Formula & Space group & Case & measured & Functional & Theoretical band-gap energy [eV] \\
\hline
rhombohedral LaCuPdIn & R3m & - & - & r2SCAN & 0.00 \\
rhombohedral GaAsO₃ & R3m & - & - & DD-RSH-CAM+SOC & 5.84 \\
BeMn3Te4 & Cm & - & - & HSE06 & 2.71 \\
trigonal Ba₂ZnF₆ & P3̄m1 & under uniaxial strain of +0.75% in the [0001] direction & - & N12 & 6.46 \\
L12 TiPd₃ & Pm3̄m & - & - & PBEsol+DMFT & 0.00 \\
tetragonal ordered Si₀.₁Ge₀.₉ & I4̄m2 & - & - & GFN1-xTB (tight binding) & 0.00 \\
monoclinic CuGaSeS & Cc & - & CuGaSeS (I-42d): optical gap 1.92 eV (absorption) & LDA & 0.50 \\
cubic KTaO₃ & - & - & band gap 3.5 eV (perovskite) & HSE06 & 3.57 \\
tetragonal Ba₃Hf₂O₇ & I4/mmm & -1.5% equibiaxial strain in (100) & - & LDA & 3.42 \\
orthorhombic Ti₅Ru & Cmmm & uniaxial ε_[100] = +3%, ε⊥ = 0 & - & rev-vdW-DF2 & 0.00 \\
BeH2 & I-42d & - & - & LDA & 3.59 \\
BaPt2Al2 & I4/mmm & on the lattice of BaPt2Zn2 & - & HSE12 & 0.00 \\
orthorhombic TiTaRuAl₃ & Amm2 & - & - & PBEsol & 0.00 \\
rhombohedral HgZn₄STe₄ & R3m & under uniaxial strain of +0.5% in the [11̄00] direction & - & HSE06 & 0.69 \\
trigonal InAl₂N₃ & P3̄m1 & uniaxial ε_[112̄0] = +1.6%, ε⊥ = 0 & - & SG4 & 2.37 \\
K2BaPtO4 & I-4m2 & - & - & r2SCAN & 0.00 \\